Simulation summary

* SrRhSn (P4/nmm), (100) surface, 13.4 Å film: r2SCAN+SOC density of states N(E) averaged over approximately EF ± 0.2 eV 0.599 states/eV per atom
* (111)-oriented Y6Al2O surface (Fm-3m), 10.9 Å thick layer: HISS (remark: doubtful: it includes the strain energy of another functional's geometry) surface formation energy 1.08 J/m2
* BaNiO3 (P63mc), V substituting for Ni, 1 in 6: GGA-PBEsol total spin magnetic moment of the cell 1 Bohr magnetons, maximum local spin moment 0.577 Bohr magnetons
* Cu3V2O8 (P2_1/c), gallium on the copper site (Ga(Cu)) (site 1 of 2), substitution level 1/6: GGA-PBEsol (remark: not the ground state) density of states N(E) averaged over approximately EF ± 0.4 eV 0.275 states/eV per atom, spin polarization near the Fermi level -60.00 %, total spin magnetic moment of the cell 3.998 Bohr magnetons, maximum local spin moment 0.536 Bohr magnetons
* (001)-oriented PtCuZn3 surface (C2/c), 6.5 Å thick layer: r2SCAN meta-GGA nearest-neighbor distance averaged over all atoms 2.595 Å, slab thickness d between the centres of the outermost atoms 4.713 Å, minimum distance between any two atoms 2.544 Å
* Ti4ZnN3 (P6_3/mmc), aluminum on the zinc site (Al(Zn)), doped with 25% aluminum: r2SCAN meta-GGA a-axis length 2.990 Å, c 23.20 Å, mean distance between the dopant and its 12 nearest neighbours 2.906 Å, change in cell volume per atom 0.084 %
* FeCuO (P4/nmm), (110) surface, 8.0 Å film: GGA-PBEsol (remark: not the ground state) work function Φ 4.38 eV
* ordered Ga1.5Al0.5Se0.5Te2.5 (Cm): GGA-PBEsol bulk modulus B0 26 GPa
* (010)-oriented MgBe2S3 surface (Cc), 10.9 Å thick layer: GGA-PBEsol theoretical direct band gap 3.227 eV
* CdZn2S2Te (P3m1), (11-20) surface, 8.1 Å film: GGA-PBEsol theoretical band-gap energy 1.59 eV
* Y2IrSi2 (C2/m), rhodium on the iridium site (Rh(Ir)), substitution level 1/6: GGA-PBEsol ΔE_sub -0.06 eV
* Mg2Zn4Se5Te (Cm): r2SCAN meta-GGA average distance from Se to its 4 nearest neighbors 2.511 Å
* ordered In0.75Ga0.25Se (R3m), tellurium on the selenium site (Te(Se)) (site 3 of 4), substitution level 1/16: HSE06+D3(BJ) theoretical width of the largest electronic gap close to EF 1.140 eV, theoretical electronic gap between occupied and empty levels 1.140 eV
* TaRuPt2 (P4/mmm): HSE03 density of states N(E) averaged over approximately EF ± 0.4 eV 0.463 states/eV per atom
* La10Ge3As3 (P-62m), lead on the germanium site (Pb(Ge)), substitution level 1/6: HSE06 hybrid DFT (remark: doubtful: it includes the strain energy of another functional's geometry) ΔE_sub 0.39 eV
* Ca5Mg (P-62m), neutral antisite calcium on the magnesium sublattice (Ca(Mg)), 36-atom host supercell: r2SCAN+D3(BJ)-ATM density of states N(E) averaged over approximately EF ± 0.4 eV 1.083 states/eV per atom
* LuScInF7 (Immm): SevenNet-0 (machine-learned potential) shear sound speed (polycrystalline) 2.521 km/s, Debye temperature (elastic) 334.4 K
* Cu2CoSnSe4 (I-42m), Hg substituting for Cu, 1 in 8: r2SCAN meta-GGA a-axis length 5.712 Å, c 11.38 Å, mean distance between the dopant and its 4 nearest neighbours 2.648 Å, change in cell volume per atom 2.723 %
* (11-20)-oriented Co2AgAl surface (P3m1), 6.7 Å thick layer: r2SCAN meta-GGA nearest-neighbor distance averaged over all atoms 2.440 Å, slab thickness d between the centres of the outermost atoms 5.845 Å, minimum distance between any two atoms 2.293 Å
* (100)-oriented U2Rh2In surface (P4/mbm), 7.5 Å thick layer: MACE-MPA-0 (machine-learned potential) surface formation energy 1.48 J/m2
* ScZrCoZn (F-43m), hafnium on the scandium site (Hf(Sc)), substitution level 1/8: GGA-PBEsol density of states N(E) averaged over approximately EF ± 0.4 eV 0.827 states/eV per atom, spin polarization near the Fermi level 0.97 %, total spin magnetic moment of the cell 0.356 Bohr magnetons, maximum local spin moment 0.500 Bohr magnetons
* Hf5Te8 (C2/m), sulfur on the tellurium site (S(Te)) (site 1 of 3), substitution level 1/16: r2SCAN meta-GGA density of states N(E) averaged over approximately EF ± 0.4 eV 0.441 states/eV per atom
* La3In4Ge (I4/mcm), antimony on the germanium site (Sb(Ge)), substitution level 1/4: r2SCAN meta-GGA density of states N(E) averaged over approximately EF ± 0.4 eV 0.601 states/eV per atom
* D022 VAl3, beryllium on the aluminum site (Be(Al)) (site 2 of 2), substitution level 1/27: MS1 (remark: doubtful: it includes the strain energy of another functional's geometry) ΔE_sub 0.62 eV
* Sc3Pd2In3 (P-62m), aluminum on the indium site (Al(In)), substitution level 1/9: HISS density of states N(E) averaged over approximately EF ± 0.4 eV 0.440 states/eV per atom
* Sr2Pt4Ga3Bi (C222), neutral strontium vacancy defect (Vac(Sr)), 30-atom supercell, elemental reference states: GGA-PBEsol ΔEf 3.69 eV
* (10-11)-oriented hcp Al surface, 15.3 Å thick layer: r2SCAN meta-GGA work function Φ 4.25 eV [expt.: Al (Fm-3m): work function 4.1 eV (gate electrode metal)]
* ordered GaSe0.5S0.5 (R3m), neutral antisite selenium on the gallium sublattice (Se(Ga)) (next to 1 Ga and 3 Se), 28-atom host supercell: DFT-LDA theoretical width of the largest electronic gap close to EF 0.696 eV, theoretical electronic gap between occupied and empty levels 0.000 eV
* (10-10)-oriented CaTaN2 surface (R-3m), 4.5 Å thick layer: HSE03+SOC (remark: doubtful: it includes the strain energy of another functional's geometry) surface formation energy 2.56 J/m2
* BaIr (P63/mmc), (11-20) surface, 10.9 Å film: HSE06 hybrid DFT theoretical band-gap energy 0.00 eV
* UPtIn (P-62m): GGA-PBEsol atomic volume 20.9 A^3/atom
* (100)-oriented SrZn2AlSi surface (I4mm), 4.2 Å thick layer: r2SCAN+D3(BJ) density of states N(E) averaged over approximately EF ± 0.2 eV 0.405 states/eV per atom